Simulation summary

[DFT (PBE)] Na2TaNbO6 (R3), Hf substituting for Ta, 1 in 4: calculated widest band gap in the vicinity of the Fermi level = 4.248 eV, calculated electronic gap between occupied and empty levels = 0.000 eV